DFT results

When (001) cleavage of P (Cmce) (black-phosphorus type, axes a < c < b, cleaved between planes 0.76 Å apart) is calculated with rev-vdW-DF2 on rescaled r2SCAN+rVV10 geometries (remark: not checked against measurements; may be of another magnetic state), the ideal work of separation to form two surfaces relaxed with (1×1) periodicity is 1.802 J m-2, the rigid W_sep (both faces together, unrelaxed) is 1.891 J m-2 and the peak traction for rigid separation, estimated at the r2SCAN+rVV10 peak opening is 10.5 GPa.